DFT results

Compound; Symmetry; System; Functional; Remark; Result
strontium rhodium cobalt silicide (Sr2RhCoSi2); P-4m2; neutral vacancy on the Co sublattice, 24-atom cell, from the pure elements; HSE06; doubtful: it includes the strain energy of another functional's geometry; E_form 1.83 eV
strontium calcium telluride (SrCaTe4); P4/nbm; (100)-oriented surface, 6.8 Å film; LDA; -; electron affinity (EA) 4.25 eV